| formula | space group | functional | result |
|---|---|---|---|
| Ag1 Pr1 Sb2 | P4/nmm | r²SCAN+rVV10 | absorptive part ε2 of the interband dielectric function averaged from 800 to 2500 nm 16 |
| In3 Pt4 Sc1 | I4/mmm | DFT (r2SCAN) | plasma energy ħω_p 5.20 eV; rms band velocity at the Fermi level 8.02 ×10⁵ m/s; ρ0λ product 15.1 ×10⁻¹⁶ Ω m²; ωp,min 3.03 eV; ωp,max 6.00 eV; ρλ product along the best axis 11.5 ×10⁻¹⁶ Ω m² |
| C4H4ClN3 | Cmce | r²SCAN+rVV10 | density-of-states mass of conduction electrons 1.9 m₀; effective density of states in the conduction band at 300 K 6.8e+19 cm⁻³; energy separation between the two lowest conduction bands 0.00 eV; hole effective mass mp* 2.9 m₀; hole density-of-states effective mass 5.6 m₀; effective density of states at the valence band edge at 300 K 3.3e+20 cm⁻³ |
| SnSb (tin antimonide) | Cmcm | r²SCAN+rVV10 | intensity reflection coefficient at 450 nm 74 %; intensity reflection coefficient at 550 nm 70 %; intensity reflection coefficient at 633 nm 71 %; intensity reflection coefficient at 650 nm 70 % |